DFT results

We ran GGA-PBEsol on AlAs in F-43m (under a constant hydrostatic tension of 2 GPa, in shear on (111) along [11-2], other stresses relaxed, stress and strain counted from the hydrostatic state) (remark: not checked against measurements; another distortion may set in much earlier) and found that its ideal shear strength (first peak of the true stress) is 5.19 GPa and its engineering shear strain at the peak stress is 35 %.